Crystal, Symmetry, Case, Functional, Result
intermetallic Fe2Co3Pt3, "P-4m2, No. 115", ε_biax = -1.6% in the (001) plane, AM05, net moment 1.48 μB/atom
SrSnSe2, R-3m, -, PET-OMat-S (machine-learned potential), bulk modulus 44 GPa